PBEsol predicts that Au3Ag7 (C2/m) (remark: doubtful) has a density of states within about 0.2 eV of the Fermi energy of 0.224 states/eV per atom.
PET-OMAD-S (machine-learned potential) gives tetragonal CdSiN<sub>2</sub>(110) (I-42d) (film thickness 10.1 Å) an E<sub>surf</sub> of 1.91 J/m^2.